formula, symmetry, system, functional, energy relative to the unstrained cell [meV/atom], "mean in-plane stress, positive in tension [GPa]"
Pb₃CdS₄, R3̄m, +3% (0001) biaxial strain, LDA, 12.29, 2.757
Ba₂MnFeO₆, P4/mmm, +3% (001) biaxial strain, PET-OMat-S (machine-learned potential), 13.25, 5.120